First-principles data

HISS gives interstitial O near the interface of amorphous HfO2 on amorphous SiO2 (2.2 Å into the amorphous SiO2 from interface 2, bonded to 1 O + 1 Si at charge 0, bonded to 1 Hf + 1 Si at charge -2) (remark: one site in one model; a metastable level in HSE06; includes a wider rearrangement of the stack; the defect moves or rebonds away from this site; not converged with the cell's size; the same calculation in HSE06 missed its lab check) a Fermi level above the amorphous HfO$_{2}$ VBM at which charge states 0 and -1 have equal formation energy of 2.48 eV and a Fermi level above the amorphous HfO$_{2}$ VBM at which charge states -1 and -2 have equal formation energy of 1.38 eV.
HISS gives vacant O site near the boundary between non-crystalline HfO$_{2}$ and non-crystalline Al$_{2}$O$_{3}$ (site in the amorphous HfO$_{2}$ film, 5.2 Å off interface 2, CN = 4 (Hf)) (remark: one site in one model; the glass itself may hold the carrier; the same calculation in HSE06 missed its lab check) a Fermi level above the amorphous HfO$_{2}$ VBM at which charge states 0 and -1 have equal formation energy of 5.50 eV and a Fermi level above the amorphous HfO$_{2}$ VBM at which charge states -1 and -2 have equal formation energy of 5.84 eV.